DFT results

Within GGA-PBEsol, the magnesium mercury oxide MgHgO2 (P6_3/mmc) (remark: without LO-TO splitting) is found to have a highest Γ-point phonon frequency of 738 cm^-1.